{"formula": "calcium- and vanadium-codoped wurtzite AlN, with 4.17% and 2.08% of cation sites occupied, respectively", "case": "no applied stress, one SQS realization with cell contents Al45Ca2VN48, uniformly poled (one domain)", "xc": "DFT-PBEsol", "remark": "not checked against measurements", "piezoelectric constant e33 [C/m²]": 1.62, "piezoelectric constant e31 [C/m²]": -0.61, "piezoelectric constant e15 [C/m²]": -0.34, "piezoelectric constant e31,f of a clamped film [C/m²]": -1.19}